First-principles data

compound  case  method  remark  quadrupole coupling C_Q of ¹⁷O [MHz]
amorphous InGaZnO4 of low density (5.53 g/cm³)  O atom (bonded to 2 In, 1 Ga and 1 Zn at 1.89 to 2.23 Å), defect-free, quenched sample 2  r²SCAN with semicore states  such values missed their lab check; a learned potential made the glass; the sign means little, as η is near 1  2.29